DFT results

PBEsol predicts that tetragonal SnNa4S4(001) in P-42_1c (13.9-Å-thick slab) has an EA of 3.85 eV. LDA predicts that rhombohedral SnPbSb2 in R3m has an average DOS within approximately ±0.2 eV of the Fermi level of 0.530 states/eV per atom. HSEsol gives rhombohedral CrCuS2(11-20) in R3m (6.9-Å-thick slab) a net magnetic moment μ of 0.75 μ_B/atom. PBEsol+D3(BJ) predicts that a 2D sheet of Zn2Mg2Br7Cl has an EA of 3.23 eV.